Simulation summary

crystal & symmetry & system & theory & remark & result \\
\hline
C3 N1 S4 Y8 & R$\bar{3}$m, rhombohedral & S-site Cl (site 2 of 2), 1-in-8 replacement & vdW-DF3-opt2 & - & density of states within about 0.4 eV of the Fermi level 0.194 states/eV per atom \\
PdCu2 & I4/mmm & (001) surface, 13.4 Å film & TM & - & work function 4.51 eV \\
PtPd4 & I4/m & (110) surface, 8.7 Å film & HSE06 & - & density of states within about 0.2 eV of the Fermi level 0.988 states/eV per atom \\
Cu4 La3 Pt2 (001) surface & C2/m, monoclinic & 8.0 Å thick film & BEEF-vdW & - & density of states within about 0.2 eV of the Fermi level 0.731 states/eV per atom \\
A15 Nb$_{3}$Te & - & Te-site Se, 12.5% Se doping & r2SCAN & - & lattice constant a 5.253 Å; mean distance from the doped site to its 12 nearest neighbours 2.905 Å; change in volume per atom -1.005 % \\
Ac1 Br1 F1 I1 & - & neutral antisite I on the Br sublattice in a sheet, 36-site supercell & HSE06 & doubtful & ionization energy 7.38 eV \\
Fe1 Hf1 In1 Rh1 & F$\bar{4}$3m, cubic & neutral antisite Hf on the In sublattice, 32-site supercell & PBEsol+DMFT & - & largest lasting moment of a d shell in the paramagnet 0.425 μB; largest instantaneous moment of a d shell 1.766 μB \\
Fe3Te4 & R-3 & Cl substituting for Te (3-fold site), 1 in 16 & r2SCAN & - & substitution energy -0.92 eV \\
LiSrZnF6 & P312 & - & PET-MAD-S 1.6 (machine-learned potential) & - & lowest optical phonon at the zone centre (negative if imaginary) 87.28 cm⁻¹ \\
Au2 Nb1 (001) surface & Cmcm, orthorhombic & 12.0 Å thick film & LDA & - & density of states within about 0.2 eV of the Fermi level 0.581 states/eV per atom \\
Ag1 O2 Pt1 & P2/m, monoclinic & - & LDA & - & calculated band gap 0.28 eV \\
Cr1 H5 Rb2 & P4/mmm, tetragonal & Cr-site Co, 1-in-4 replacement & vdW-DF2 & not the ground state & net spin moment of the cell 9 μB; largest spin moment on one atom 2.889 μB \\
Cd2 Cu1 In1 S4 (100) surface & I$\bar{4}$2m, tetragonal & 5.6 Å thick film & PET-OMat-S (machine-learned potential) & - & surface energy 0.73 J/m2 \\
Au1 Mn1 Pd14 & P4/mmm, tetragonal & neutral Pd monovacancy (site 2 of 5), supercell size: 32 atoms, reference: pure elements & HSE06 & doubtful: it includes the strain energy of another functional's geometry & formation energy 1.04 eV \\
Ag2 Cl6 In1 Na1 & R3, rhombohedral & In-site Cd, 25% Cd doping & MS1 & doubtful & net spin moment of the cell 0.995 μB \\
Ba1 Cd2 K2 Te4 & C2/m, monoclinic & - & SevenNet-0 (machine-learned potential) & - & bulk modulus 12 GPa \\
YbOBr & P4/nmm & sheet, 2 layers & r2SCAN+D3(BJ) & 4f levels left out & electron affinity 2.45 eV \\
WAl4 & Cm & Sn substituting for W (11-fold site), 1 in 6 & r2SCAN & - & density of states within about 0.4 eV of the Fermi level 0.263 states/eV per atom \\
Y3NiIn2Ga3 & P-62m & - & r2SCAN+rVV10 & - & volume 20.9 Å³/atom \\
ordered Sn$_{0.1}$Si$_{0.4}$Ge$_{0.5}$ & Imm2, orthorhombic & - & AM05 & - & calculated widest gap near the Fermi level 0.253 eV; calculated gap between filled and empty levels 0.253 eV \\
Mo1 Nb2 S8 Zr1 & P3m1, trigonal & Nb-site Cr (site 1 of 2), 1-in-6 replacement & HSE06 & - & density of states within about 0.4 eV of the Fermi level 0.179 states/eV per atom; spin polarisation near the Fermi level -58.58 %; net spin moment of the cell 4.777 μB; largest spin moment on one atom 2.745 μB \\
Co4 Mg1 Ti3 & R$\bar{3}$m, rhombohedral & - & PBEsol+DMFT & - & largest lasting moment of a d shell in the paramagnet 0.374 μB; largest instantaneous moment of a d shell 1.626 μB \\
Se6 Tl1 U2 (100) surface & Immm, orthorhombic & 7.8 Å thick film & PBEsol & - & density of states within about 0.2 eV of the Fermi level 1.506 states/eV per atom; spin polarisation near the Fermi level 93.07 %; largest spin moment on one atom 2.095 μB \\
Al1 Na2 Sc1 Se4 & P2/m, monoclinic & - & HSE06 & - & hole mass (harmonic mean over directions) 0.410 m_e \\